First-principles data

With r2SCAN, we obtain for the (10-11) surface of Co5Ge3 in P63/mcm (7.4 Å film) a mean distance to the nearest neighbour of 2.345 Å, a distance between the film's outermost nuclei of 6.781 Å and a shortest distance between two atoms of 2.321 Å. With PBEsol, we obtain for a (111) film of Rh3Ga (about 13 Å thick, with Pt for the outermost Ga) a mean distance to the nearest neighbour of 2.648 Å, a height between the outermost atoms of 10.93 Å and a distance from a replaced site to the nearest atom of the rest of the film of 2.680 Å. With PBEsol, we obtain for the (11-20) face of hexagonal Al<sub>5</sub>Ga in P-6m2 (4.3-Å-thick slab) a mean distance to the nearest neighbour of 2.694 Å, a distance between the film's outermost nuclei of 2.900 Å and a shortest distance between two atoms of 2.654 Å. With PBEsol, we obtain for the (11-20) face of rhombohedral CoIrNiRh in R3m (6.6-Å-thick slab) a mean distance to the nearest neighbour of 2.433 Å, a distance between the film's outermost nuclei of 5.136 Å and a shortest distance between two atoms of 2.334 Å. Calculations on the (11-20) face of rhombohedral Ag<sub>4</sub>Al<sub>3</sub> in R-3m (4.3-Å-thick slab) with r2SCAN yield a mean distance to the nearest neighbour of 2.700 Å, a distance between the film's outermost nuclei of 2.869 Å and a shortest distance between two atoms of 2.641 Å. Calculations on the (100) surface of Nb3Al2 in P4/mbm (17.4 Å film) with r2SCAN yield a mean distance to the nearest neighbour of 2.614 Å, a distance between the film's outermost nuclei of 16.21 Å and a shortest distance between two atoms of 2.492 Å. With HSE06, we obtain for the (0 1 0) face of monoclinic Ag<sub>2</sub>CdSeSiTe<sub>3</sub> in Cm (13.1-Å-thick slab) a mean distance to the nearest neighbour of 2.534 Å, a distance between the film's outermost nuclei of 13.14 Å and a shortest distance between two atoms of 2.311 Å. Calculations on the (1 0 0) face of tetragonal As<sub>4</sub>GaIn<sub>4</sub>N in I-4 (13.6-Å-thick slab) with r2SCAN yield a mean distance to the nearest neighbour of 2.348 Å, a distance between the film's outermost nuclei of 12.64 Å and a shortest distance between two atoms of 2.175 Å. With HSE06+D3, we obtain for a 2D form of monoclinic GeSSe in P2<sub>1</sub>/c (2 layers thick) a mean distance to the nearest neighbour of 2.265 Å, a height between the outermost atoms of 9.680 Å and a mean spacing of the layers of 6.448 Å. With r2SCAN, we obtain for the (10-10) face of hexagonal IrScY in P-62m (18.3-Å-thick slab) a mean distance to the nearest neighbour of 2.746 Å, a distance between the film's outermost nuclei of 17.23 Å and a shortest distance between two atoms of 2.482 Å. With PBEsol, we obtain for the (11-20) surface of Nd2O2S in P-3m1 (3.9 Å film) a mean distance to the nearest neighbour of 2.274 Å, a distance between the film's outermost nuclei of 2.036 Å and a shortest distance between two atoms of 2.142 Å. Calculations on a slab model of the (100) surface of CaCu<sub>4</sub>Mg<sub>2</sub> (about 13 Å thick, orientation given in the ordered crystal's axes, with cobalt in place of the outermost copper) with PBEsol yield a mean distance to the nearest neighbour of 2.507 Å, a height between the outermost atoms of 11.88 Å and a distance from a replaced site to the nearest atom of the rest of the film of 2.302 Å. With HSE06, we obtain for the (100) surface of Na3TaS4 in I-42m (15.4 Å film) a mean distance to the nearest neighbour of 2.431 Å, a distance between the film's outermost nuclei of 14.97 Å and a shortest distance between two atoms of 2.239 Å. With r2SCAN, we obtain for the (0 1 0) face of monoclinic F<sub>6</sub>InTiTl in Cm (9.1-Å-thick slab) a mean distance to the nearest neighbour of 2.025 Å, a distance between the film's outermost nuclei of 8.817 Å and a shortest distance between two atoms of 1.797 Å. Calculations on a 2D form of triclinic ScSe<sub>2</sub> in P-1 (1L nanosheet) with HSE06+D3 yield a mean distance to the nearest neighbour of 2.530 Å, a height between the outermost atoms of 3.267 Å, a lattice constant a of 3.863 Å and a lattice constant b of 7.083 Å. Calculations on the (11-20) surface of KClF2 in R-3m (8.6 Å film) with HSE06 yield a mean distance to the nearest neighbour of 2.038 Å, a distance between the film's outermost nuclei of 6.482 Å and a shortest distance between two atoms of 1.846 Å.